First-principles data

beryllium–barium neutral-atom pair in isolation, lowest state identified, atoms colliding head-on, vs. initial relative kinetic energy / scalar-relativistic CCSD(T) (remark: not checked against measurements) / distance of closest approach (at 1 eV): 2.497 Å / distance of closest approach (at 30 eV): 1.196 Å / distance of closest approach (at 100 eV): 0.862 Å / distance of closest approach (at 300 eV): 0.607 Å / distance of closest approach (at 1000 eV): 0.385 Å / distance of closest approach (at 3000 eV): 0.2388 Å
nitrogen–calcium neutral-atom pair in isolation, state: lowest found, energy reference: free atoms / scalar-relativistic MP2 (remark: not checked against measurements; less sure, as one determinant describes the pair poorly) / interaction energy (0.9 Å apart): 40.69 eV
rearranged form of bare monoclinic HfO2(001), after replacing 5.7 O per nm² by 2 F each, reaction O(surface) + 2 HF(g) → 2 F(surface) + H2O(g), 1.05 nm² cell / rev-vdW-DF2//r2SCAN+rVV10 (remark: not checked against measurements) / mean reaction energy (from zero up to this coverage): -2.18 eV / mean reaction energy (from 2.8 per nm² up to this coverage): -1.80 eV
PH2 on Al/Rh-terminated RhAl(110) / rev-vdW-DF2 / net Bader charge on the adsorbate: -0.08 e / work function change on adsorption (one adsorbate per 1.01 nm²): -0.24 eV / highest harmonic wavenumber of the adsorbate: 2286 cm-1